Calculated properties

compound; space group; system; method; result
hcp Os; -; uniaxial strain ε = +2% along [11-20]; PET-OMat-S (machine-learned potential); lowest ω_opt(Γ) (< 0 if imaginary) 160.1 cm^-1
Pb5SSe2Te2; R3m, rhombohedral; biaxially strained by +2.4% in the (0001) plane; LAK; conduction-band effective mass 0.18 mₑ